Computed values

compound & theory & interface energy [J/m²] \\
\hline
Al/InGaAs2(110) interface & r²SCAN & 0.429 \\
Zr5Si3/InAlAs2(001) interface & r²SCAN & 0.148 \\
Pt2Si on InP(001) & r²SCAN & 0.839 \\
Gd/Si(110) interface & r²SCAN & -2.38 \\
PdCoO2/Ge(110) interface & r²SCAN & -1.53 \\
TiN on InAlAs2(110) & r²SCAN & 1.75 \\
ScAs/GaAs(110) interface & r²SCAN & 0.747 \\
ErSi/CdS(0001) interface & r²SCAN & -1.51 \\
Re on SiGe(001) & r²SCAN & 1.24 \\
Sm/CdSe(10-10) interface & r²SCAN & -3.11 \\
YSi/SiGe(001) interface & r²SCAN & 0.823 \\
MoSi2 on AlP(001) & r²SCAN & 1.98 \\
Hf5Ge3/SiGe(110) interface & r²SCAN & 0.785 \\
TiN/ZnTe(110) interface & r²SCAN & 1.66 \\
Li/SiGe(110) interface & r²SCAN & -1.24 \\
ZrGe2/CdZnTe2(001) interface & r²SCAN & 0.373 \\
C49-TiSi2/GaAs(110) interface & r²SCAN & 1.21 \\
Lu3Si5 on InGaP2(001) & r²SCAN & 0.0110 \\
Ni2Si/BP(001) interface & r²SCAN & 1.30 \\
ErSb/CdTe(001) interface & r²SCAN & -0.0839 \\
Pd2Si/Ge(111) interface & r²SCAN & 0.642 \\
Nb/InP(110) interface & r²SCAN & -0.336 \\
Ni2Si/InGaAs2(001) interface & r²SCAN & 1.45 \\
YSb/GaAs(110) interface & r²SCAN & 0.570 \\